DFT results

[r2SCAN] Ag2MgC2O6 in C2/m: silver 4d occupation number per atom = 9.9, centroid of the occupied Ag 4d PDOS (E_VBM = 0) = -1.67 eV, carbon 2p occupation number per atom = 1.4, centroid of the occupied C 2p PDOS (E_VBM = 0) = -6.89 eV, oxygen 2p occupation number per atom = 4.9, centroid of the occupied O 2p PDOS (E_VBM = 0) = -4.07 eV
[r²SCAN+rVV10] C24H16Cl4Cu2FeN8 in P-1: copper 3d occupation number per atom = 9.6, centroid of the occupied Cu 3d PDOS (E_VBM = 0) = -1.73 eV, iron 3d occupation number per atom = 6.5, centroid of the occupied Fe 3d PDOS (E_VBM = 0) = -1.18 eV, carbon 2p occupation number per atom = 2.5, centroid of the occupied C 2p PDOS (E_VBM = 0) = -5.75 eV
[r2SCAN] Ag2Pd3Sb2 in R-3m: palladium 4d occupation number per atom = 9.4, centroid of the occupied Pd 4d PDOS (E_F = 0) = -3.29 eV, silver 4d occupation number per atom = 9.9, centroid of the occupied Ag 4d PDOS (E_F = 0) = -4.85 eV, antimony 5s occupation number per atom = 1.7, centroid of the occupied Sb 5s PDOS (E_F = 0) = -9.81 eV
[r²SCAN+rVV10] C15H11AsOS2 in Cc: carbon 2p occupation number per atom = 2.8, centroid of the occupied C 2p PDOS (E_VBM = 0) = -5.01 eV, hydrogen 1s occupation number per atom = 0.7, centroid of the occupied H 1s PDOS (E_VBM = 0) = -6.23 eV, arsenic 4s occupation number per atom = 1.5, centroid of the occupied As 4s PDOS (E_VBM = 0) = -9.49 eV